Ni₄PtPd₃Fe₆ (P1)
functional: PBEsol
net magnetic moment: 1.45 μB/atom

Nb₅TaAsP₅ (P1), substitutional Te on the As site, substituted fraction x = 1/4
functional: HSE06
remark: doubtful: the cell isn't fully relaxed
substitution energy: 1.50 eV

Ni₅Mo (F-43m)
functional: HSE06
density of states within about 0.4 eV of the Fermi level: 0.629 states/eV per atom

AuYO (P4/nmm), substitutional Zr on the Y site, substituted fraction x = 1/8
functional: N12
substitution energy: 0.67 eV

AgRhCa₂N (P4/mmm)
functional: SCAN+rVV10
density of states within about 0.4 eV of the Fermi level: 0.354 states/eV per atom

corundum-type titanium(III) oxide (R-3c)
functional: PBEsol+DMFT
largest lasting moment of a d shell in the paramagnet: 0.161 μB
largest instantaneous moment of a d shell: 1.329 μB

Y2AgZn4Al3 (C222), Mg substituting for Zn (site 2 of 3), 1 in 12
functional: r²SCAN
remark: doubtful
density of states within about 0.4 eV of the Fermi level: 0.359 states/eV per atom

InSbSe (Pm), isolated sheet, layer count 4
functional: r²SCAN+D3(BJ)
remark: doubtful: the gap is so narrow that the bands may be inverted
hole mass (harmonic mean over directions): 1.566 m_e

CuAg₄ (Pmmm)
functional: HSE06
remark: doubtful: it includes the strain energy of another functional's geometry
formation energy: 0.05 eV/atom

As₂S₅ (arsenic pentasulfide) (C2/c), substitutional Se on the S site (site 2 of 3), 10% Se doping
functional: r²SCAN+D3(BJ)
lattice constant a: 14.30 Å
lattice constant b: 8.665 Å
lattice constant c: 6.254 Å
mean distance from the doped site to its nearest neighbour: 2.135 Å
change in volume per atom: 1.638 %

PdTa(110) surface (P4/mmm), 3.9 Å slab
functional: PBEsol+DMFT
largest lasting moment of a d shell in the paramagnet: 0.026 μB
largest instantaneous moment of a d shell: 0.796 μB
mass enhancement of the quasiparticles: 1.012

Bi₃In₂Ca₂ (C2/m)
functional: PBEsol
volume: 32.1 Å³/atom

Ba₂H₃Br (P-3m1)
functional: LDA
calculated widest gap near the Fermi level: 1.919 eV
calculated gap between filled and empty levels: 1.919 eV

HfIn₂Se₃ (P2₁/m)
functional: rev-vdW-DF2
volume: 27.4 Å³/atom

Al₃CoRu₂ (Fmmm), substitutional Zn on the Al site (next to 2 Co and 6 Ru), substituted fraction x = 1/12
functional: r²SCAN+rVV10+SOC
density of states within about 0.4 eV of the Fermi level: 0.657 states/eV per atom

BaPbI (R-3m)
functional: rev-vdW-DF2
volume: 43.7 Å³/atom

Ni4AgCu4Sn3 (Cm), Ga substituting for Sn (next to 2 Ag, 6 Cu and 4 Ni), 1 in 9
functional: HSE06
density of states within about 0.4 eV of the Fermi level: 0.318 states/eV per atom

In₃BiSb₂Te₉ (P1), neutral antisite Bi on the In sublattice (site 3 of 3), 30-site supercell, all Δμ = 0 relative to the elemental phases
functional: r²SCAN+rVV10
remark: doubtful: it includes the strain energy of another functional's geometry
formation energy: 0.36 eV

Co₂CaSb₂(100) surface (I4/mmm), 8.5 Å slab
functional: HSE06
calculated band gap: 0.00 eV

SnZnRh₄Sc₂ (R-3m), substitutional Al on the Zn site, substituted fraction x = 1/4
functional: PBEsol
substitution energy: -0.97 eV

Al₃Ga₅Sb₈ (Cm)
functional: PBEsol
formation energy: -0.11 eV/atom

Lu₂CCl₂ (R-3m)
functional: LDA
mean electron effective mass: 0.44 m_e

BiSb₃Te₆, (010) slab, thickness t ≈ 8 Å (ordered-cell indices), S substitution at the outermost Te sites
functional: r²SCAN
ionization energy: 5.05 eV

zinc-blende ZnO, substitutional Pd on the Zn site, substituted fraction x = 1/16
functional: PBEsol
net spin moment of the cell: 2.031 μB
largest spin moment on one atom: 1.146 μB

Ca3Rh8In (R3m), Pt substituting for Rh (site 2 of 4), 1 in 32
functional: optB88-vdW
remark: doubtful: it includes the strain energy of another functional's geometry
substitution energy: -0.94 eV

AlIn₇ (Fm-3m), neutral vacancy on the In sublattice (next to 2 Al and 10 In), simulation box of 32 atoms
functional: HSE06
remark: doubtful
density of states within about 0.4 eV of the Fermi level: 0.504 states/eV per atom

BiFeLaBaO₆ (Cm)
functional: r²SCAN
lattice constant a: 10.06 Å
lattice constant b: 5.870 Å
lattice constant c: 5.890 Å

TaW3S4Se4 (Cm), As substituting for Se (site 4 of 4), 1 in 8
functional: GFN1-xTB (tight binding)
density of states within about 0.4 eV of the Fermi level: 0.284 states/eV per atom

BaInGe (P3m1), neutral C interstitial, 27-atom cell, from the pure elements
functional: vdW-DF3-opt1
remark: doubtful: it includes the strain energy of another functional's geometry
formation energy: 2.75 eV

Al₂Ga₃Sr₃ (P2₁/m), neutral vacancy on the Ga sublattice (9-fold site), 32-site supercell, all Δμ = 0 relative to the elemental phases
functional: PET-MAD-S 1.6 (machine-learned potential)
formation energy: 1.37 eV

Sn5HgSe6 (C2/m)
functional: BEEF-vdW
density of states within about 0.4 eV of the Fermi level: 0.284 states/eV per atom

PbB₄O₇ (lead tetraborate) (Pmn2₁), substitutional In on the Pb site, substituted fraction x = 1/4
functional: N12
remark: doubtful
net spin moment of the cell: 0.333 μB
largest spin moment on one atom: 0.138 μB